DFT results

r2SCAN+rVV10 predicts that LiTaF6 (R-3) has a ρ of 5.08 g/cc, an energy relative to competing phases of -70 meV atom⁻¹ and a cohesive energy of the solid of 5.42 eV/atom.